DFT results

Pt<sub>5</sub>Se<sub>6</sub>Te<sub>4</sub> (space group P3m1) (2 GPa) was studied in HSE06+D3(BJ), where its calculated bandgap energy equals 0.00 eV.
Within PET-OMAD-S (machine-learned potential), Bi<sub>3</sub>Zr<sub>4</sub>AsSe<sub>4</sub> (space group Cm) is found to have a B<sub>0</sub> of 73 GPa.